First-principles data

Within r²SCAN, the N–O complex (N_Si–O_i) in diamond cubic Si in #227 (charge 0, C1 symmetry, local vibrational mode: the 3rd highest of 4) is found to have a harmonic ¹⁴N → ¹⁵N isotope shift for the defect N atom of -16.9 1/cm.